Calculated properties

Q: What does r2SCAN+rVV10 give for CS2 [Cmce]?
A: The hull distance is 309 meV per atom, the atomization energy per atom is 4.31 eV per atom and the theoretical density is 1.67 g/cm³.
In experiments on CS2 (Cmce), the density is 1.554 g/cm³.

Task: estimate the r2SCAN+rVV10 result for AgAu2SnTe4 [I-42m].
Answer: unscreened Drude plasma energy 3.08 eV, minimum Drude plasma frequency over polarization directions 2.96 eV, first (lowest) plasmon energy 12.39 eV, solar absorptance α_s (opaque) 65 %, light transmittance τ_v of a 10 nm layer 55 % and bandwidth of hyperbolic dispersion 0.00 eV

Q: What does r2SCAN+rVV10 shifted to the HSE06 gap give for CaMgBiI [R-3m, No. 166]?
A: The theoretical absorption onset energy minus bandgap is 0.37 eV, the threshold energy for direct absorption of 10 per micrometer is 2.87 eV, the direct absorption coefficient at 589 nm is 0.00 per μm and the photovoltaic efficiency limit of a 0.5 μm film from direct optical transitions is 14.0 %.

Q: What does r2SCAN give for Zr4AsP3 [R-3m]?
A: The per-atom electron population of the occupied P(3p) states is 3.8 and the normalized first moment of the occupied P 3p projected density of states about E_F is -4.18 eV.

Q: What does r2SCAN+rVV10 give for In4As3Se [I-42m, No. 121]?
A: The density of states at the Fermi level is 0.27 per eV per atom.

Q: What does r2SCAN give for Nd3RuO7 [Amm2, No. 38]?
A: The max. spin moment in a sphere (excl. 4f moments) is 1.52 μB and the total energy of the lowest non-AM ordering minus that of the lowest AM ordering is -4.8 meV per magnetic atom.

Task: estimate the r2SCAN+rVV10 result for PuBi [Fm-3m].
Answer: real part of the relative permittivity at 633 nm 5.5 and imaginary part of the dielectric function at 633 nm 13

Q: What does r2SCAN give for Rh2Si [Fm-3m, No. 225]?
A: The Rh 4d contribution to N(E_F) in states per eV per Rh atom is 0.62 and the Si 3p contribution to N(E_F) in states per eV per Si atom is 0.18.

Task: estimate the r2SCAN result for Sc2ZrZn2 [Cmcm, No. 63].
Answer: magnetic moment at the Zr site 0.07 μB

Q: What does r2SCAN give for Au2Zn8Sn [C2/m, No. 12]?
A: The resistivity–mean free path product along the worst axis is 12.4 ×10⁻¹⁶ Ω m².

Q: What does HSE06 give for Rb3Rh2O6 [R-3]?
A: The theoretical energy gap is 0.45 eV.

Task: estimate the r2SCAN result for AuSnIrSe3 [Cmcm, No. 63].
Answer: density of states at the Fermi level 0.42 per eV per atom

Q: What does r2SCAN+rVV10 give for ordered AgBr0.75Cl0.25 [Pmmn, No. 59]?
A: The hull distance is 67 meV per atom, the atomization energy per atom is 2.73 eV per atom and the theoretical density is 5.42 g/cm³.

Q: What does r2SCAN give for LaAl3Ge2 [P63/mmc, No. 194]?
A: The C_abs/V of a small sphere in water (400–700 nm) is 9.7 μm²/μm³ and the C_abs/V of a small sphere in water (700–1350 nm) is 3.1 μm²/μm³.

Task: estimate the r2SCAN+rVV10 result for C8H17B10NO [P21, No. 4].
Answer: avg. Bader vol. (C) 10.4 Å^3, avg. Bader vol. (H) 8.9 Å^3, avg. Bader vol. (B) 5.6 Å^3, avg. Bader vol. (O) 15.7 Å^3 and avg. Bader vol. (N) 14.5 Å^3

Q: What does HSE06 give for YbBiO4 [P2/c, No. 13]?
A: The theoretical energy gap is 1.93 eV.

Q: What does r2SCAN give for ScMn2Al10 [Cmcm, No. 63]?
A: The per-atom electron population of the occupied Sc(3d) states is 1.9, the normalized first moment of the occupied Sc 3d projected density of states about E_F is -1.96 eV, the per-atom electron population of the occupied Mn(3d) states is 6.0, the normalized first moment of the occupied Mn 3d projected density of states about E_F is -2.15 eV, the per-atom electron population of the occupied Al(3p) states is 2.2 and the normalized first moment of the occupied Al 3p projected density of states about E_F is -4.06 eV.

Q: What does r2SCAN give for ZrPdZn2 [Pmmn]?
A: The real part of the relative permittivity at 633 nm is 4.9 and the imaginary part of the dielectric function at 633 nm is 22.

Task: estimate the r2SCAN+rVV10 result for Y2SiBr2 [P-3m1].
Answer: theoretical energy gap 0.15 eV

Q: What does r2SCAN give for ErOs2 [P63/mmc]?
A: The resistivity–mean free path product along the worst axis is 13.5 ×10⁻¹⁶ Ω m².

Task: estimate the r2SCAN result for BaLaReN4 [P21/m, No. 11].
Answer: avg. Bader vol. (Ba) 26.8 Å^3, avg. Bader vol. (La) 19.8 Å^3, avg. Bader vol. (Re) 12.3 Å^3 and avg. Bader vol. (N) 18.3 Å^3

Task: estimate the r2SCAN result for Hf4BiSbP2 [P-6m2].
Answer: wavelength at the reflectance minimum 430 nm and reflectance at the local minimum of the reflection spectrum 42 %

Task: estimate the r2SCAN+U result for Li6Ni5O10 [P-1, No. 2].
Answer: per-atom electron population of the occupied Ni(3d) states 8.1, normalized first moment of the occupied Ni 3d projected density of states about E_F -3.45 eV, per-atom electron population of the occupied O(2p) states 5.2 and normalized first moment of the occupied O 2p projected density of states about E_F -3.27 eV

Q: What does r2SCAN give for MgAg2Zn2 [C2/m]?
A: The stiffness matrix element C44 is 41.9 GPa, the stiffness matrix element C55 is 22.2 GPa, the stiffness matrix element C66 is 47.0 GPa, the stiffness matrix element C15 is 32.4 GPa, the stiffness matrix element C25 is -3.3 GPa and the stiffness matrix element C35 is -28.0 GPa.